Task: estimate the harmonic transition-state theory on optB88-vdW//rev-vdW-DF2 result for the elementary step IrH(CO)4* + * → IrH(CO)3* + CO* on Ir(111) (remark: the same calculation in rev-vdW-DF2 missed its lab check on barriers; it probably has a faster way to split; no saddle, as the path falls straight to the products; a reactant or product has no intact minimum).
Answer: log10 of the reverse rate constant in s⁻¹ at 300 °C, per site at unit coverages 1.9

Q: What does harmonic transition-state theory on rev-vdW-DF2 give for *WOF3 → *WF3 + *O on t-WSi2(112) (tetragonal phase, Si-terminated) (remark: this method missed its lab check on barriers; the surface itself rearranges; a much lower path may exist)?
A: The log10 of the reverse rate constant in s⁻¹ at 300 °C, per site at unit coverages is 6.2.

Task: estimate the harmonic transition-state theory on RPBE//rev-vdW-DF2 result for the bond scission step SiHCl3* → SiCl3* + H* on the Co/Si-terminated (100) facet of CoSi at an initial coverage of 7.7 O* per nm² (simulation cell of 1.17 nm² in the surface plane) (remark: the surface itself rearranges; the layer rearranges into a lower form than its reference; an adsorbed state may be short-lived; the layer has a lower arrangement that the search missed; counts from the reactant's rearranged layer; the barrier may be too low, as DFT didn't follow the whole path).
Answer: log10 of the reverse rate constant in s⁻¹ at 300 °C, per site at unit coverages -2.8

Q: What does harmonic transition-state theory on optB88-vdW//rev-vdW-DF2 give for the Al(CH3)2Cl2 + RuCl3 → Ru(CH3)Cl3 + Al(CH3)Cl2 reaction with all species adsorbed on Al-terminated RuAl(100) (remark: the same calculation in rev-vdW-DF2 missed its lab check on barriers; the barrier may be far too high, as the path may not begin at the reactant's lowest pose; only an estimate, as no saddle converged)?
A: The log10 of the reverse rate constant in s⁻¹ at 300 °C, per site at unit coverages is -0.1.